First-principles data

Crystal; Case; Theory; Remark; Width of a shear domain wall in the Frenkel–Kontorova model [nm]
WSSe bilayer sliding from AbA BcB to AbA CaC stacking, lower layer S-W-Se and upper layer Se-W-S from the bottom; under a vertical pressure of 4 GPa, sites lettered from the bottom, anions in capitals; optB86b-vdW; "the same calculation in r2SCAN+rVV10 missed its lab check; sensitive to the choice of valence shells"; 2.71